Calculated properties

At the r2SCAN+rVV10 level, the reaction HfCp(OMe)3 → C8H13HfO3* + H* (by C-H scission; HfCp(OMe)3 = (cyclopentadienyl)trimethoxohafnium) at a full inhibitor layer of acetylacetone (enol) (bound by Hacac → C5H7O2* + ½ H2; 2.5 per nm²), less one molecule per cell, on clean (0001) surface of ruthenium (lateral cell area: 1.57 nm²) (remark: an unconfirmed saddle; other bonds change too) shows a QTAIM charge of the reacting Ru atom at the transition state of 0.09 e, a QTAIM charge of the reacting C atom at the transition state of -0.30 e and a QTAIM charge of the reacting H atom at the transition state of 0.04 e.